Calculations on a free-standing (011) film of 8 cation layers cut from polar orthorhombic (Pca21) Hf0.5Zr0.5O2 (polar axis c, Hf and Zr in alternate planes, with 3 × (O replaced by 2 F) on each face per 37 Å² cell) with r2SCAN+rVV10 (remark: not checked against measurements) yield an effective coordination number in cation layer 7 (counted from the polarization's positive face) of 6.9 and an effective coordination number in cation layer 8 (counted from the polarization's positive face) of 5.8.
With r2SCAN+rVV10, we obtain for a free-standing (101) film of 12 cation layers cut from polar orthorhombic (Pca21) HfO2 (polar axis c, with 1 × (F⁻ added on the positive face and O replaced by F on the negative face) per 36 Å² cell) (remark: not checked against measurements) an effective coordination number in cation layer 7 (counted from the polarization's positive face) of 6.8, an effective coordination number in cation layer 8 (counted from the polarization's positive face) of 6.8, an effective coordination number in cation layer 9 (counted from the polarization's positive face) of 6.7, an effective coordination number in cation layer 10 (counted from the polarization's positive face) of 6.8, an effective coordination number in cation layer 11 (counted from the polarization's positive face) of 6.5 and an effective coordination number in cation layer 12 (counted from the polarization's positive face) of 5.1.
With r2SCAN+rVV10, we obtain for a freestanding ZrO2 membrane with (011) faces and 8 cation layers, derived from the polar oIII polymorph (Pca2_1) (polar axis c, with 3 × (O replaced by NH) on each face per 38 Å² cell) (remark: not checked against measurements; it may have no barrier to the lower form; only metastable) an effective coordination number in cation layer 7 (counted from the polarization's positive face) of 6.3 and an effective coordination number in cation layer 8 (counted from the polarization's positive face) of 5.4.